At the r2SCAN+rVV10 level, lone cadmium adatom on suspended monolayer 1H-WSe$_{2}$ with one W and three of its coordinating Se atoms missing, cut from the upper surface (adsorbed from below) (remark: this method missed its lab check) shows a height above the sheet's mid-plane of -1.93 Å. At the r2SCAN+rVV10 level, single Cs atom on unsupported 1H-phase MoSe$_{2}$ monolayer with one substitutional O at an upper-face Se site (at the saddle point for penetration through the sheet) shows a height above the sheet's mid-plane of -0.32 Å, a Bader charge of Cs of 0.63 e, a Hirshfeld moment of Cs of 0.06 μB, a net spin moment of 1 μB, a shortest Cs-O distance of 2.44 Å and a shortest Cs-Mo distance of 2.52 Å. At the r2SCAN+rVV10 level, lone molybdenum atom on a free-standing one-layer 1H-MoTe$_{2}$ membrane with one missing Te atom in the top face (as adsorbed, incident from above) (remark: this method missed its lab check) shows a height above the sheet's mid-plane of 1.01 Å. At the r2SCAN+rVV10 level, one Zr atom on free-standing monolayer GaSe with one Se vacancy in the upper face (where it lands from below) (remark: this method missed its lab check) shows a height above the sheet's mid-plane of -3.95 Å. According to rev-vdW-DF2, single Ca atom on unsupported 1H-phase TaS$_{2}$ monolayer with one substitutional O at an upper-face S site (at the saddle point for penetration through the sheet) has a height above the sheet's mid-plane of 0.02 Å, a Bader charge of Ca of 1.36 e, a Hirshfeld moment of Ca of 0.00 μB, a net spin moment of 0.0 μB, a shortest Ca-O distance of 2.19 Å and a shortest Ca-S distance of 2.59 Å. At the r2SCAN+rVV10 level, one Pb atom on a free-standing trigonal-prismatic (1H) WSe$_{2}$ monolayer missing two adjacent Se atoms from its upper face (as adsorbed, incident from above) (remark: this method missed its lab check) shows a height above the sheet's mid-plane of 2.42 Å. At the r2SCAN+rVV10 level, the system of one O atom and an unsupported 1H-MoS$_{2}$ monolayer with one vacant S site in its upper face (at the transition state for permeation) (remark: bonds of the sheet break open; the guest pulls one of the sheet's atoms from its place) shows a height above the sheet's mid-plane of -1.24 Å, a Bader charge of O of -1.17 e, a magnetic moment in the PAW sphere of O of 0.19 μB, a shortest distance from the guest O to the sheet's S of 1.67 Å, a shortest distance from the guest O to the sheet's Mo of 2.05 Å and a largest displacement of an atom of the sheet of 1.12 Å. At the r2SCAN+rVV10 level, one Cl atom on defective freestanding ML h-BN (single V_N) (landing site on approach from the upper side, the relaxed defect's two faces being inequivalent) shows a height above the sheet's mid-plane of 2.20 Å, a Bader charge of Cl of -0.74 e, a magnetic moment in the PAW sphere of Cl of 0.00 μB, a shortest distance from the guest Cl to the sheet's B of 1.81 Å, a largest displacement of an atom of the sheet of 0.88 Å and a net spin moment of 0.00 μB. At the r2SCAN+rVV10 level, single V atom on freestanding GaS monolayer with one S vacancy in the top S layer (in its most strongly bound position) shows a height above the sheet's mid-plane of 0.06 Å, a Bader charge of V of 0.79 e, a Hirshfeld moment of V of 0.93 μB, a net spin moment of 1 μB, a shortest V-Ga distance of 2.40 Å and a shortest V-S distance of 2.57 Å. According to r2SCAN+rVV10, single Ga atom on freestanding h-BN monolayer with a 21.8° tilt grain boundary of pentagon-heptagon (5-7) pairs containing N-N bonds (adsorbed from below) (remark: this method missed its lab check) has a height above the sheet's mid-plane of -1.84 Å. At the r2SCAN+rVV10 level, one Cd atom on free-standing monolayer 1H-MoSe2 with O in place of one Se of the upper face (where it lands from below) (remark: this method missed its lab check) shows a height above the sheet's mid-plane of -4.57 Å. According to r2SCAN+rVV10, a single Cr atom on free-standing 1L 1H-MoS$_{2}$ with one S vacancy in the upper face at ε = +2% (biaxial tension) (at the saddle point for penetration through the sheet) (remark: the top is a crossing of two electronic states) has a height above the sheet's mid-plane of -0.71 Å, a Bader charge of Cr of 0.78 e, a Hirshfeld moment of Cr of 2.06 μB, a net spin moment of 0.0 μB, a shortest Cr-S distance of 2.16 Å and a shortest Cr-Mo distance of 2.21 Å. At the r2SCAN+rVV10 level, free-standing monolayer h-BN with a Stone-Wales defect and one adsorbed Nb atom (as adsorbed, incident from above) (remark: this method missed its lab check; the atom heals the defect) shows a height above the sheet's mid-plane of 1.79 Å. According to r2SCAN+rVV10, single Y atom on unsupported 1H-phase WS$_{2}$ monolayer with one substitutional O at an upper-face S site (as adsorbed, incident from above) (remark: this method missed its lab check) has a height above the sheet's mid-plane of 2.61 Å. According to r2SCAN+rVV10, lone strontium atom on a free-standing one-layer 1H-MoSe$_{2}$ membrane with one missing Se atom in the top face (at the saddle point for penetration through the sheet) has a height above the sheet's mid-plane of -1.05 Å, a Bader charge of Sr of 1.25 e, a Hirshfeld moment of Sr of 0.00 μB, a net spin moment of 0.0 μB, a shortest Sr-Se distance of 2.62 Å and a shortest Sr-Mo distance of 2.76 Å. According to r2SCAN+rVV10, single Ta atom on unsupported 1H-phase MoTe$_{2}$ monolayer with one substitutional O at an upper-face Te site (in its most strongly bound position) has a height above the sheet's mid-plane of 0.02 Å, a Bader charge of Ta of 1.44 e, a Hirshfeld moment of Ta of 0.12 μB, a net spin moment of 1 μB, a shortest Ta-O distance of 2.01 Å and a shortest Ta-Mo distance of 2.60 Å. According to r2SCAN+rVV10, one Cd atom on a free-standing trigonal-prismatic (1H) WS$_{2}$ monolayer missing two adjacent S atoms from its upper face (adsorbed from below) (remark: this method missed its lab check) has a height above the sheet's mid-plane of -4.47 Å.